First-principles data

* ZrSnGeSiO8 [Imm2]: LDA (remark: doubtful: the cell and its end members may not have kept one structure) formation energy referenced to the Imm2 phases of Sn2GeSiO8 and Zr2GeSiO8 12.64 meV per atom